monolayer MoSe2 on a polar monolayer of CuBiP2Se6, 2×2 on 1×1 cells, the polar layer strained to fit, the polar layer's dipole towards MoSe2, which lies on its side with the Cu / r2SCAN+rVV10 (remark: not checked against measurements) / MoSe₂ VB edge position relative to E_vac below the polar layer: -5.847 eV / conduction band edge difference (MoSe₂ minus polar layer): 0.041 eV / lowest conduction-band energy of MoSe₂ referred to the vacuum on the polar-layer side of the heterostructure: -4.265 eV